{"formula": "gaseous GaH2Me", "case": "name: dihydrido(methyl)gallium", "xc": "PBE0-D3(BJ)//ωB97X-D3(BJ)", "vertical IP [eV]": 10.25}
{"formula": "gaseous WF3Cl", "case": "name: chlorotrifluorotungsten", "xc": "B2GP-PLYP-D3(BJ)//ωB97X-D3(BJ)", "remark": "not checked against measurements; a ground state's spin is unsure", "vertical IP [eV]": 9.33, "adiabatic ionisation potential (AIP) [eV]": 8.49, "vertical electron affinity [eV]": 1.70, "adiabatic EA [eV]": 2.32}
{"formula": "gaseous Sn(dmamp)", "case": "name: (1-dimethylamino-2-methyl-2-propoxo)tin", "xc": "B2GP-PLYP-D3(BJ)//ωB97X-D3(BJ)", "remark": "not checked against measurements", "vertical IP [eV]": 5.38, "adiabatic ionisation potential (AIP) [eV]": 5.24, "adiabatic EA (anion rearranges during geometry optimization) [eV]": 0.34, "vertical detachment energy (VDE) of the structurally rearranged anion [eV]": 1.03}
{"formula": "gaseous Ni(CO)4", "case": "name: tetracarbonylnickel", "xc": "r²SCAN-D4//ωB97X-D3(BJ)", "remark": "not checked against measurements; the double hybrid and the other functionals disagree", "vertical IP [eV]": 9.11}
{"formula": "gaseous Ge(OMe)4", "case": "name: tetramethoxygermane", "xc": "PBE0-D3(BJ)//ωB97X-D3(BJ)", "remark": "not checked against measurements", "vertical IP [eV]": 9.82, "adiabatic ionisation potential (AIP) [eV]": 9.32, "adiabatic EA [eV]": 0.05, "VDE of the anion [eV]": 1.99}
{"formula": "gaseous SiCl4(NHMe2)", "case": "name: tetrachloro(dimethylamine)silicon", "xc": "B2GP-PLYP-D3(BJ)//ωB97X-D3(BJ)", "remark": "not checked against measurements", "vertical IP [eV]": 10.28, "adiabatic ionization energy (cation is a weakly bound complex of fragments) [eV]": 7.99, "adiabatic EA [eV]": 0.72, "VDE of the anion [eV]": 2.18}
{"formula": "gaseous SiOClBr", "case": "name: bromochlorooxosilicon", "xc": "B2GP-PLYP-D3(BJ)//ωB97X-D3(BJ)", "vertical IP [eV]": 11.13, "adiabatic ionisation potential (AIP) [eV]": 10.56}
{"formula": "gaseous TiCl2(OEt)", "case": "name: dichloro(ethoxo)titanium", "xc": "r²SCAN-D4//ωB97X-D3(BJ)", "remark": "not checked against measurements", "vertical IP [eV]": 7.99, "adiabatic ionisation potential (AIP) [eV]": 7.74, "vertical electron affinity [eV]": 0.77, "adiabatic EA [eV]": 1.13, "VDE of the anion [eV]": 1.57}
{"formula": "gaseous PI", "case": "name: phosphorus monoiodide", "xc": "r²SCAN-D4//ωB97X-D3(BJ)", "remark": "not checked against measurements", "vertical IP [eV]": 8.74, "adiabatic ionisation potential (AIP) [eV]": 8.72, "vertical electron affinity [eV]": 1.22, "adiabatic EA [eV]": 1.34, "VDE of the anion [eV]": 1.38}
{"formula": "gaseous SiF3(OEt)", "case": "name: ethoxytrifluorosilane", "xc": "r²SCAN-D4//ωB97X-D3(BJ)", "remark": "not checked against measurements", "vertical IP [eV]": 11.26, "adiabatic ionisation potential (AIP) [eV]": 10.44}
{"formula": "gaseous MoBr2(CO)", "case": "name: dibromo(carbonyl)molybdenum", "xc": "r²SCAN-D4//ωB97X-D3(BJ)", "remark": "not checked against measurements", "vertical IP [eV]": 8.29, "adiabatic ionisation potential (AIP) [eV]": 7.99, "vertical electron affinity [eV]": 2.22, "adiabatic EA [eV]": 2.58, "VDE of the anion [eV]": 2.75}
{"formula": "gaseous FeS2", "case": "name: iron disulfide", "xc": "CCSD(T)//ωB97X-D3(BJ)", "remark": "not checked against measurements; a ground state's spin is unsure", "vertical IP [eV]": 9.37, "AIE (cation rearranges) [eV]": 7.23, "vertical electron affinity [eV]": 3.24, "adiabatic EA [eV]": 3.82}